First-principles data

When Ni₅ZnAl₂ (I4/mmm) is calculated with r2SCAN meta-GGA, the nickel 3d occupation number per atom is 9.0, the band center ε_3d − EF of occupied Ni states is -2.01 eV, the zinc 3d occupation number per atom is 9.9, the band center ε_3d − EF of occupied Zn states is -7.46 eV, the aluminum 3p occupation number per atom is 2.5 and the band center ε_3p − EF of occupied Al states is -4.51 eV.
We ran r2SCAN meta-GGA on CaMg₁₀Ag₂ (Fmmm) and found that its silver 4d occupation number per atom is 9.9 and its band center ε_4d − EF of occupied Ag states is -5.30 eV.